Calculated properties

α-cristobalite SiO₂(101) surface with 4.9 single silanol groups/nm², reaction O-WF5* + glycol → O-WF4(OCH2CH2OH)* + HF (co-reactant's ligand exchange; following O-H* + WF6 → O-WF5* + HF; the grafted W is bonded to one O of the surface), 1.63 nm² supercell by r2SCAN+rVV10 (remark: charges from the smooth valence density) → transition-state Bader charge of the reacting tungsten atom 3.34 e, transition-state Bader charge of the reacting fluorine atom -0.71 e